First-principles data

| Compound | System | Method | Remark | Result |
|---|---|---|---|---|
| the sublimation 1/3 Al3(C4H9O)3Cl6(s) → AlC4Cl2H9O(g) (C4H9O has SMILES CCCC[O-]) | molecular crystal, space group P-1, 4 formula units per primitive cell, an ordered model of a disordered crystal | r2SCAN-D4//rev-vdW-DF2 | the same calculation in rev-vdW-DF2 missed its lab check on differences between like compounds | electronic sublimation energy (no vibrational corrections) 220.4 kJ/mol; estimated sublimation enthalpy ΔH_sub at 298 K (static ΔE_sub − 2RT) 215.5 kJ/mol |
| sublimation Al2(C4H7O3)2(Me)4(s) → Al2(C4H7O3)2(Me)4(g) (C4H7O3 has SMILES COC(=O)C(C)[O-]) | molecular crystal, space group P21/c, 2 formula units per primitive cell, hypothetical packing copied from the Ga analogue | rev-vdW-DF2 | this method missed its lab check on differences between like compounds; this functional's sublimation energies depend on the pseudopotentials | electronic sublimation energy (no vibrational corrections) 148.5 kJ/mol; ΔH_subl at T = 298 K 141.6 kJ/mol; negative of the intermolecular lattice energy 154.3 kJ/mol; negative of the monomer deformation energy in the crystal (−E_def) -5.8 kJ/mol |
| solid C3H9NOSi (SMILES CC(C)=NO[SiH3]) | molecular crystal, space group P21/c, 4 formula units per primitive cell | r2SCAN+rVV10//rev-vdW-DF2 | the same calculation in rev-vdW-DF2 missed its lab check on differences between like compounds | electronic sublimation energy (no vibrational corrections) 67.4 kJ/mol; ΔH_subl at T = 298 K 61.8 kJ/mol |
| solid Pt(C8H5F3NO)2 (C8H5F3NO has SMILES [O-]C(=Cc1ccccn1)C(F)(F)F) | molecular crystal, space group P-1, 2 formula units per primitive cell | r2SCAN-D4//rev-vdW-DF2 | the same calculation in rev-vdW-DF2 missed its lab check on differences between like compounds | electronic sublimation energy (no vibrational corrections) 143.3 kJ/mol; estimated sublimation enthalpy ΔH_sub at 298 K (static ΔE_sub − 2RT) 138.3 kJ/mol; D4 term of the sublimation energy excluding zero-point and thermal effects 90.5 kJ/mol |
| W(C₆H₆)(CO)₃ (solid) | molecular crystal, space group P21/m, 2 formula units per primitive cell | rev-vdW-DF2 | this method missed its lab check on differences between like compounds; this functional's sublimation energies depend on the pseudopotentials | electronic sublimation energy (no vibrational corrections) 112.4 kJ/mol; ΔH_subl at T = 298 K 105.3 kJ/mol; negative of the intermolecular lattice energy 116.7 kJ/mol; negative of the monomer deformation energy in the crystal (−E_def) -4.3 kJ/mol |
| solid Co(nbd)(C5H5) | molecular crystal, space group C2/c, 8 formula units per primitive cell, an ordered model of a disordered crystal | r2SCAN-D4//rev-vdW-DF2 | the same calculation in rev-vdW-DF2 missed its lab check on differences between like compounds | electronic sublimation energy (no vibrational corrections) 80.2 kJ/mol; estimated sublimation enthalpy ΔH_sub at 298 K (static ΔE_sub − 2RT) 75.3 kJ/mol; D4 term of the sublimation energy excluding zero-point and thermal effects 53.6 kJ/mol |
| solid Ga(C12H22N3)H2 (C12H22N3 has SMILES CN(C)Cc1ccc(CNC(C)(C)C)[n-]1) | molecular crystal, space group C2/c, 4 formula units per primitive cell, hypothetical packing copied from the Al analogue | r2SCAN-D4//rev-vdW-DF2 | the same calculation in rev-vdW-DF2 missed its lab check on differences between like compounds | electronic sublimation energy (no vibrational corrections) 114.5 kJ/mol; estimated sublimation enthalpy ΔH_sub at 298 K (static ΔE_sub − 2RT) 109.6 kJ/mol; D4 term of the sublimation energy excluding zero-point and thermal effects 67.2 kJ/mol |
| solid In(dmap)2Cl | molecular crystal, space group P-1, 2 formula units per primitive cell, hypothetical packing copied from the Ga analogue | rev-vdW-DF2 | this method missed its lab check on differences between like compounds; this functional's sublimation energies depend on the pseudopotentials | electronic sublimation energy (no vibrational corrections) 113.9 kJ/mol; estimated sublimation enthalpy ΔH_sub at 298 K (static ΔE_sub − 2RT) 108.9 kJ/mol; negative of the intermolecular lattice energy 117.9 kJ/mol; negative of the monomer deformation energy in the crystal (−E_def) -4.0 kJ/mol |
| solid In2(C4H10N2O2)(iPr)4 (C4H10N2O2 has SMILES CN([O-])CCN(C)[O-]) | molecular crystal, space group P-1, 2 formula units per primitive cell, hypothetical packing copied from the Ga analogue | r2SCAN-D4//rev-vdW-DF2 | the same calculation in rev-vdW-DF2 missed its lab check on differences between like compounds; the real compound may be bridged, and far less volatile | electronic sublimation energy (no vibrational corrections) 121.2 kJ/mol; estimated sublimation enthalpy ΔH_sub at 298 K (static ΔE_sub − 2RT) 116.3 kJ/mol; D4 term of the sublimation energy excluding zero-point and thermal effects 78.6 kJ/mol |
| sublimation 1/2 Ir2(C3H3N2)2(CO)4(s) → IrC5H3N2O2(g) (C3H3N2 has SMILES c1cn[n-]c1) | molecular crystal, space group Pnma, 4 formula units per primitive cell, hypothetical packing copied from the Rh analogue | r2SCAN+rVV10//rev-vdW-DF2 | the same calculation in rev-vdW-DF2 missed its lab check on differences between like compounds | electronic sublimation energy (no vibrational corrections) 207.2 kJ/mol; estimated sublimation enthalpy ΔH_sub at 298 K (static ΔE_sub − 2RT) 202.2 kJ/mol |
| sublimation 1/3 Cu3(C5HF6N2)3(s) → CuC5F6HN2(g) (C5HF6N2 has SMILES FC(F)(F)c1cc(C(F)(F)F)[n-]n1) | molecular crystal, space group P-1, 2 formula units per primitive cell | r2SCAN-D4//rev-vdW-DF2 | the same calculation in rev-vdW-DF2 missed its lab check on differences between like compounds | electronic sublimation energy (no vibrational corrections) 324.7 kJ/mol; ΔH_subl at T = 298 K 316.3 kJ/mol |
| solid Ga(py)Cl3 | molecular crystal, space group P21/c, 4 formula units per primitive cell | r2SCAN-D4//rev-vdW-DF2 | the same calculation in rev-vdW-DF2 missed its lab check on differences between like compounds | electronic sublimation energy (no vibrational corrections) 112.2 kJ/mol; estimated sublimation enthalpy ΔH_sub at 298 K (static ΔE_sub − 2RT) 107.3 kJ/mol; D4 term of the sublimation energy excluding zero-point and thermal effects 48.0 kJ/mol |